First-principles data

Co2VGa in Fm-3m, no. 225 by r²SCAN -> crystal density 8.47 g cm⁻³, formation energy ΔE_cp relative to the most competing phases -101 meV per atom, atomisation energy per atom 4.56 eV per atom, N(E_F) 0.28 per eV per atom
CaLa2Ni2 in R-3m, no. 166 by r²SCAN -> atomic volume 30 A^3/atom
LiBOF2 in Cmc21, no. 36 by GGA-PBE -> total magnetic moment per atom 0.0 μB per atom
BeAl2SiP4 in Pc, no. 7, start: r²SCAN by GW (G0W0@r²SCAN) -> theoretical band gap 2.4 eV